Simulation summary

HSE12 run on ordered TlCl₀.₆Br₀.₄ in C2/m, O substitutional on Cl (6-fold site), 11.1% O finished: total magnetic moment per cell = 1 μ_B
r2SCAN meta-GGA run on α-PbO2-type SnO₂ in Pbcn, Cd substitutional on Sn, 1 in 8 finished: total magnetic moment per cell = 2 μ_B, maximum local spin moment = 0.274 μ_B
DFT (PBEsol) run on WO₃ in Pbcn, Ti substitutional on W, 1 in 8 (remark: doubtful: the moment doesn't fit the electron count, so bands are partly filled on this k-mesh) finished: total magnetic moment per cell = 1.333 μ_B, maximum local spin moment = 0.190 μ_B
DFT (PBEsol) run on ScPS₄, Ti substitutional on Sc in a sheet, 1 in 6 finished: total magnetic moment per cell = 1 μ_B, maximum local spin moment = 0.645 μ_B
TASK run on Mn₃WO₆ in R3̄, neutral vacant W site (site 2 of 2), 40-atom cell (remark: not the ground state) finished: total magnetic moment per cell = 54 μ_B, maximum local spin moment = 4.502 μ_B
LAK run on GeCu₂O₄ in Fddd, Ta substitutional on Ge, 1 in 4 (remark: not the ground state) finished: total magnetic moment per cell = 7 μ_B, maximum local spin moment = 0.626 μ_B
optPBE-vdW run on Sr₂RuAgO₆ in R3, Ba substitutional on Sr (6-fold site), 1 in 8 finished: total magnetic moment per cell = 4 μ_B, maximum local spin moment = 0.916 μ_B
r2SCAN meta-GGA run on 3R-CuInO₂, Ca substitutional on In, 1 in 7 finished: total magnetic moment per cell = 1 μ_B, maximum local spin moment = 0.133 μ_B
vdW-DF-cx run on Rb2PdH6 in Fm-3m, neutral Rb interstitial, 36-atom cell (remark: doubtful) finished: total magnetic moment per cell = 0.188 μ_B, maximum local spin moment = 0.018 μ_B
AM05 run on BiSF in P6₃mc, neutral vacant F site, 24-atom cell (remark: doubtful) finished: total magnetic moment per cell = 0.111 μ_B, maximum local spin moment = 0.020 μ_B
r2SCAN meta-GGA run on BiAlF6 in R-3, neutral Al vacancy, 32-atom cell finished: total magnetic moment per cell = 3 μ_B, maximum local spin moment = 0.296 μ_B
r²SCAN+D4 run on CsNa2H2F in Immm, neutral Na vacancy, 30-atom cell finished: total magnetic moment per cell = 0.993 μ_B, maximum local spin moment = 0.126 μ_B